Calculated properties

HSE06 (partly with r2SCAN force constants) + T-matrix predicts that the point defect Hf$_{\mathrm{C}}$ in 3C-silicon carbide (space group F-43m) (charge state 0, optimized geometry with off-center Hf, similar to an interstitial-vacancy complex) (remark: not checked against measurements; from a small supercell, whose images affect the defect strongly) has a lowest resonant phonon-scattering frequency, sharp or broad, from the scattering phase shifts of 3.2 THz.
r2SCAN + T-matrix predicts that Zn on Ga's site in β-Ga2O3 (space group C2/m) (tetrahedral Ga site, charge -1) (remark: not checked against measurements; the defect's scattering is probably a little low; a charged defect's resonance can depend on the cell's size) has a lowest resonant phonon-scattering frequency, sharp or broad, from the scattering phase shifts of 5.8 THz.
PBEsol (partly with r2SCAN force constants) + T-matrix predicts that Cr on B's site in cubic BAs (space group F-43m) (neutral, 3 unpaired electrons) (remark: not checked against measurements; leaves out scattering by the defect's spin or reorientation; from a small supercell, whose images affect the defect strongly; rough, as an atom is too loosely held to be harmonic) has a lowest resonant phonon-scattering frequency, sharp or broad, from the scattering phase shifts of 0.94 THz.
PBEsol (partly with r2SCAN force constants) + T-matrix gives Cr on Si's site in beta-Si3N4 (space group P63/m) (neutral, 2 unpaired electrons) (remark: not checked against measurements; leaves out scattering by the defect's spin or reorientation; this method makes the pure crystal's conductivity far too high) a lowest resonant phonon-scattering frequency, sharp or broad, from the scattering phase shifts of 5.0 THz.
PBEsol (partly with r2SCAN force constants) + T-matrix gives the point defect C$_{\mathrm{B}}$ in c-boron nitride (charge state -1, C relaxed off-center) (remark: not checked against measurements; the defect's scattering is probably a little low; a charged defect's resonance can depend on the cell's size) a lowest resonant phonon-scattering frequency, sharp or broad, from the scattering phase shifts of 9.9 THz.
HSE06 (partly with r2SCAN force constants) + T-matrix gives the point defect Ge$_{\mathrm{Zn}}$ in cubic zinc selenide (charge-neutral) (remark: not checked against measurements; from a small supercell, whose images affect the defect strongly) a lowest resonant phonon-scattering frequency, sharp or broad, from the scattering phase shifts of 1.2 THz.